DFT results

Q: What does PBEsol on r²SCAN+rVV10 geometries give for a freestanding HfO2 membrane with (010) faces and 6 cation layers, derived from the antipolar orthorhombic Pbca polymorph (Miller indices referred to a 10.0 × 5.2 × 5.0 Å cell, NH substituted for O, 2 per 50 Å² surface cell on each side) (remark: not checked against measurements; the bare film is only metastable)?
A: The energy of reaction of the bare film with NH3 to release H2O, per O replaced by NH (exothermic if negative) is 0.762 eV.